## TiAgGa (#38)
GGA-PBEsol results
G_VRH: 61.27 GPa
Hill Young's modulus EH: 158.6 GPa
maximum zone-centre vibrational frequency of the computational cell: 229.8 cm-1
direction-averaged Drude plasma frequency: 3.784 eV
product of resistivity and electron mean free path, averaged over directions: 11.56 10⁻¹⁶ Ω m²
ν_VRH: 0.294

## CdZn4S2Se3 (#160)
MACE-MPA-0+D3(BJ) (machine-learned potential) results
G_VRH: 23.27 GPa
Hill Young's modulus EH: 62.27 GPa
elastic stiffness c11: 102.2 GPa
elastic stiffness c12: 47.07 GPa
elastic stiffness c13: 39.88 GPa
elastic stiffness c33: 118.0 GPa

## MgTiRhAl (#216)
PET-OMAD-S (machine-learned potential) results
G_VRH: 53.41 GPa
Hill Young's modulus EH: 141.1 GPa
elastic stiffness c11: 166.9 GPa
elastic stiffness c12: 113.4 GPa
elastic stiffness c44: 84.56 GPa
ν_VRH: 0.321

## Ra2LaBiO6 (#12)
r²SCAN results
G_VRH: 38.72 GPa
Hill Young's modulus EH: 104.3 GPa
ν_VRH: 0.347
polycrystalline longitudinal sound velocity: 4.422 km/s
transverse sound velocity vt of the polycrystalline aggregate: 2.140 km/s